DFT results

When a surface W atom (bonded to H and 10 W; level with the adsorbate-free surface's top heavy atom; one of 2 alike) beside the adsorbed product of the step aniline → NHPh* + H* (aniline dissociates at a bond to H) on bare W(110) (coverage 0.88 per nm²) is calculated with r²SCAN+rVV10 (remark: the product may have lower forms), the bond length W-H is 1.89 Å, the shortest bond length W-W is 2.68 Å and the longest bond length W-W is 3.16 Å.